[r2SCAN on HSE06 geometries] zinc-blende indium phosphide, Cd substituting for In complexed with Cd substituting for In (Cd(In)–Cd(In)), -1 charge state, S = 1/2, near-C2v symmetry (remark: probably depends on the cell's size): total spin population on the Cd atoms = 0.05 electrons, total spin population on the In atoms = 0.02 electrons, total spin population on the P atoms = 0.93 electrons